Computed values

Formula; Space group; System; Method; Remark; Result
(100) YPt2Cu surface; #139; 4.1 Å slab; PBEsol; -; density of states within about 0.2 eV of the Fermi level 0.527 states/eV per atom
(001) MnPd4 surface; #87; 3.9 Å slab; vdW-DF-C09; not the ground state; "density of states within about 0.2 eV of the Fermi level 1.033 states/eV per atom; spin polarisation near the Fermi level 23.01 %; largest spin moment on one atom 4.259 μB"
(100) Au2Ag surface; #63; 10.2 Å slab; PBEsol; -; density of states within about 0.2 eV of the Fermi level 0.281 states/eV per atom
CoPt4Ni4; I4/mmm; (100) surface, 7.9 Å film; HSE06; -; "density of states within about 0.2 eV of the Fermi level 0.292 states/eV per atom; spin polarisation near the Fermi level -22.12 %; largest spin moment on one atom 2.435 μB"
(101) ScTi2Ga4 surface; #139; 16.6 Å slab; PBEsol; -; density of states within about 0.2 eV of the Fermi level 0.875 states/eV per atom
(100) FePdP surface; #129; 7.2 Å slab; LDA; -; "density of states within about 0.2 eV of the Fermi level 0.808 states/eV per atom; largest spin moment on one atom 1.964 μB"
Ca2MgAu; P4/mmm; -; SG4; doubtful; density of states within about 0.2 eV of the Fermi level 0.719 states/eV per atom
(0001) PtPd3Bi8 surface; #148; 3.9 Å slab; HISS; doubtful; density of states within about 0.2 eV of the Fermi level 0.197 states/eV per atom
(11-20) Hf4GaSnN2 surface; #187; 4.8 Å slab; r2SCAN; -; density of states within about 0.2 eV of the Fermi level 0.538 states/eV per atom
(100) LaPt2ZnSi surface; #129; 8.4 Å slab; r2SCAN+SOC; -; density of states within about 0.2 eV of the Fermi level 0.581 states/eV per atom
Co3Cu; #123; -; r2SCAN; -; "density of states within about 0.2 eV of the Fermi level 0.605 states/eV per atom; mean Fermi velocity 4.309 10⁵ m/s; spin polarisation near the Fermi level -59.08 %; largest spin moment on one atom 1.844 μB"
Ta6Nb; #148; -; HSE06; -; density of states within about 0.2 eV of the Fermi level 1.170 states/eV per atom
Ir3Pt; #123; -; PBEsol; -; "density of states within about 0.2 eV of the Fermi level 1.020 states/eV per atom; mean Fermi velocity 5.086 10⁵ m/s"
(110) RhPd5 surface; #123; 7.7 Å slab; vdW-DF-cx; doubtful; density of states within about 0.2 eV of the Fermi level 2.068 states/eV per atom
Au4ZnGe; Fddd; (010) surface, 8.9 Å film; HSE06; -; density of states within about 0.2 eV of the Fermi level 0.321 states/eV per atom
(110) Ti2TaGe surface; #123; 11.7 Å slab; HSE06; -; density of states within about 0.2 eV of the Fermi level 0.558 states/eV per atom
(010) Co3PdNi6 surface; #11; 7.0 Å slab; N12; -; "density of states within about 0.2 eV of the Fermi level 1.434 states/eV per atom; spin polarisation near the Fermi level -76.36 %; largest spin moment on one atom 1.800 μB"
RhNbSe2Te2; Pm; -; r2SCAN+D3(BJ); -; density of states within about 0.2 eV of the Fermi level 0.142 states/eV per atom
(001) B20 nickel monosilicide surface; -; 4.5 Å slab; r2SCAN; doubtful; density of states within about 0.2 eV of the Fermi level 0.396 states/eV per atom
CoGaGe; -; (110) film, around 10 Å in thickness, indices relative to the ordered structure's axes, outermost Co exchanged for Ni; MS1; -; density of states within about 0.2 eV of the Fermi level 0.592 states/eV per atom
Ir2RhAl8; -; (001) film, roughly 11 angstroms thick, using the ordered phase's crystallographic axes; HSEsol; -; density of states within about 0.2 eV of the Fermi level 0.242 states/eV per atom
Sc2TaNbGe2; P-4m2; (001) surface, 7.4 Å film; PBEsol; doubtful; density of states within about 0.2 eV of the Fermi level 0.961 states/eV per atom
(100) Y4SiSe3 surface; #139; 5.7 Å slab; PBEsol; doubtful; density of states within about 0.2 eV of the Fermi level 0.404 states/eV per atom
(001) beta-iron monoboride surface; -; 5.9 Å slab; LDA; -; "density of states within about 0.2 eV of the Fermi level 0.633 states/eV per atom; spin polarisation near the Fermi level -53.43 %; largest spin moment on one atom 1.971 μB"
W3Al8; -; (100) film, thickness ≈ 13 Å, indexed as {320} in the underlying tetragonal cell, Cu substituted for the outermost Al; r2SCAN; -; density of states within about 0.2 eV of the Fermi level 0.232 states/eV per atom
NbSe5; Cmcm; sheet, 2 layers; LDA; -; density of states within about 0.2 eV of the Fermi level 0.322 states/eV per atom
CaRhN; P4/mmm; (110) surface, 12.6 Å film; HSE06; -; density of states within about 0.2 eV of the Fermi level 0.289 states/eV per atom
Sc3SbSe2; C2/c; (010) surface, 11.7 Å film; PBEsol; -; density of states within about 0.2 eV of the Fermi level 0.654 states/eV per atom
ScGeTe3; P21/m; sheet, 2 layers; r2SCAN; -; density of states within about 0.2 eV of the Fermi level 0.360 states/eV per atom
(110) NbMnRuIr surface; #216; 4.4 Å slab; HSE06; -; "density of states within about 0.2 eV of the Fermi level 0.635 states/eV per atom; spin polarisation near the Fermi level 1.35 %; largest spin moment on one atom 4.295 μB"
AuSn2Sb; R-3m; -; optB86b-vdW; -; "density of states within about 0.2 eV of the Fermi level 0.429 states/eV per atom; mean Fermi velocity 9.750 10⁵ m/s"
Ti4NiAl7; Immm; (001) surface, 12.0 Å film; PBEsol; -; density of states within about 0.2 eV of the Fermi level 0.709 states/eV per atom